Calculated properties

We ran r2SCAN+SOC on the (11-20) facet of SrZn2In (space group R3m) (4.4 Å slab) and found that its work function Φ is 3.67 eV.
We ran r2SCAN+SOC on substitutional In on the Zn site (In(Zn)) in La2Rh3Zn (space group R-3m) (1 out of 4) and found that its N(E) within ~0.4 eV of EF is 0.456 states/eV per atom.
When an atomically thin sheet of SnPtO4 (space group C2/m) (layer number N = 1) is calculated with OFR2 (remark: doubtful: it includes the strain energy of another functional's geometry), the E_f is -1.05 eV/atom.
We ran DFT-r2SCAN on substitutional Sn on the Al site (Sn(Al)) (site 1 of 3) in La2PdCu3Al4 (space group P-4m2) (1 out of 16) and found that its substitution energy is -0.20 eV.